At the hybrid DFT (HSE06) level, AtClH$_8$N$_2$ in F$\bar{4}$3m, No. 216 (remark: doubtful: it includes the strain energy of another functional's geometry) shows an energy relative to the composition-weighted average of NH$_4$At and NH$_4$Cl in their P$\bar{4}$3m forms of 24.62 meV/atom.